First-principles data

Sr2Ga5Ge (Cmcm) | r2SCAN meta-GGA | formation enthalpy -0.5 eV atom⁻¹
trigonal U₂N₂S (P3̄m1) | r2SCAN meta-GGA | formation enthalpy -1.9 eV atom⁻¹
hexagonal Ti₆AgBi₂ (P6̄2m) | r2SCAN meta-GGA | formation enthalpy 0.0 eV atom⁻¹
orthorhombic La₃NpO₈ (Cmcm) | r2SCAN meta-GGA | formation enthalpy -3.4 eV atom⁻¹
triclinic C₁₇H₁₄O₄ (P1̄) | r2SCAN+rVV10 | formation enthalpy -0.2 eV atom⁻¹
C17H15BF2N2O2 (P-1) | r2SCAN+rVV10 | formation enthalpy -0.3 eV atom⁻¹
monoclinic Ho₂(CO₃)(OH)₄ (P2₁/c) | r2SCAN+rVV10 | formation enthalpy -2.3 eV atom⁻¹
triclinic C₁₈H₂₄N₂O₄ (P1̄) | r2SCAN+rVV10 | formation enthalpy -0.3 eV atom⁻¹
tetragonal Na₂SrLaF₈ (I4̄m2) | r2SCAN meta-GGA | formation enthalpy -3.5 eV atom⁻¹
triclinic CsNa₂WBr₈ (P1̄) | r2SCAN+U+rVV10 | formation enthalpy -1.1 eV atom⁻¹
hexagonal Sc₂Ni₃Al (P6₃/mmc) | r2SCAN meta-GGA | formation enthalpy -0.6 eV atom⁻¹
HfMoFe (Imma) | r2SCAN meta-GGA | formation enthalpy -0.1 eV atom⁻¹
triclinic Rh₂Zn₁₃ (P1̄) | r2SCAN meta-GGA | formation enthalpy -0.2 eV atom⁻¹
rhombohedral Rb₂NaSc₃F₁₂ (R3̄m) | r2SCAN meta-GGA | formation enthalpy -3.8 eV atom⁻¹
hexagonal Sc₃NiPt₂Sn₃ (P6̄2m) | r2SCAN meta-GGA | formation enthalpy -1.0 eV atom⁻¹
tetragonal Ni₂₁Zn₂B₂₀ (I4/mmm) | r2SCAN meta-GGA | formation enthalpy -0.3 eV atom⁻¹
tetragonal Hf₂TiRh₉ (P4/mmm) | r2SCAN meta-GGA | formation enthalpy -0.7 eV atom⁻¹
tetragonal Mg₂HfPd₉ (P4/mmm) | r2SCAN meta-GGA | formation enthalpy -0.6 eV atom⁻¹
orthorhombic Cu₂MnCr₃S₈ (Pmna) | r2SCAN meta-GGA | formation enthalpy -0.9 eV atom⁻¹
FrVO(PO4) (P212121) | r2SCAN+U | formation enthalpy -2.5 eV atom⁻¹
triclinic Y₄NiMn₃O₁₂ (P1̄) | r2SCAN+U | formation enthalpy -2.9 eV atom⁻¹
orthorhombic LaPt₅Al₂ (Immm) | r2SCAN meta-GGA | formation enthalpy -1.0 eV atom⁻¹
hexagonal Hf₂Ru₁₂P₇ (P6̄) | r2SCAN meta-GGA | formation enthalpy -0.8 eV atom⁻¹
hexagonal Ca₃In (P6₃/mmc) | r2SCAN meta-GGA | formation enthalpy -0.3 eV atom⁻¹
hexagonal CoPd₅ (P6̄2m) | r2SCAN meta-GGA | formation enthalpy 0.0 eV atom⁻¹
tetragonal Sr₃SnCl₈ (I4/mmm) | r2SCAN+rVV10 | formation enthalpy -2.5 eV atom⁻¹
cubic MgZn₁₃ (Fm3̄c) | r2SCAN meta-GGA | formation enthalpy 0.0 eV atom⁻¹
tetragonal MgIn₂Po₄ (I4̄2m) | r2SCAN+rVV10 | formation enthalpy -0.4 eV atom⁻¹
hexagonal MgZrPd (P6̄2m) | r2SCAN meta-GGA | formation enthalpy -0.5 eV atom⁻¹
hexagonal CaPd₃Al₂ (P6/mmm) | r2SCAN meta-GGA | formation enthalpy -0.9 eV atom⁻¹
rhombohedral Li₂NpZrO₆ (R3) | r2SCAN meta-GGA | formation enthalpy -3.0 eV atom⁻¹
ZnV2O6 (Amm2) | r2SCAN meta-GGA | formation enthalpy -2.3 eV atom⁻¹